First-principles data

platinum in Fm3̄m, Zn on Pt's site at the 1/2⟨110⟩ edge dislocation, 1/2⟨110⟩(111) slip system, dislocation line along ⟨112⟩, one defect every 9.6 Å along the dislocation
functional: PBEsol
shortest bond length of Zn at the dislocation core: 2.57 angstrom
Loewdin partial charge of the zinc atom at the dislocation core: 1.00 e
distance r from the core center, most stable site: 1.4 angstrom
Voronoi excess volume of its most favourable core site before segregation: 8.3 %